Computed values

B3LYP-D4/C-PCM predicts that the second intermediate in the aqueous cleavage of the Si-Si bond of SiHF-Si on an edge of a ten-atom cage cut from silicon and capped with H, as on a (100) face (a cluster model of silicon) by water (3 further explicit waters, in pure water, associative path; at this point: with the bond broken and a new group on the center) has a Si-Si distance (bond to the leaving group) of 4.246 Å, a Si-O distance (new bond) of 1.645 Å and an angle between the new bond and the bond to the leaving group of 40 degrees.
r2SCAN+rVV10 gives a shorted capacitor of wurtzite GaN (0001) between Si-ended CoSi2(111) electrodes (8 cation planes thick, fluorite-type CoSi2 strained to fit the film, abrupt single-domain model, planes counted from the interface that the polarization points away from) (remark: not checked against measurements; an electrode reconstructed) an out-of-plane polar cation-anion offset in cation plane 7 of 0.65 Å and an out-of-plane polar cation-anion offset in cation plane 8 of 0.69 Å.
rev-vdW-DF2 predicts that hafnium adatom on a single layer of InSe in vacuum, with no substrate has a most stable charge with Fermi level in mid gap of 0.00 e.
r2SCAN+rVV10 predicts that the reaction Si-O + H2O → Si-OH + H-O of one molecule with one Si-O bond in organosilica glass (SiCOH) with Si:CH3 = 3:1 (model composition Si₃₀C₁₀O₅₅H₃₀) (in the cleavage product of one 1.64 Å bond selected for a low saddle-point energy, between the attacked Si (bonded to 3 O, 1 C) and the leaving O (bonded to 2 Si, bond angle 124°)) (remark: the glass is a bond-switching model) has a distance from the attacked Si to the leaving O of 3.30 Å, a distance from the attacked Si to the molecule's O of 1.64 Å, a distance from the molecule's O to the transferred H of 1.75 Å and a distance from the leaving O to the transferred H of 0.98 Å.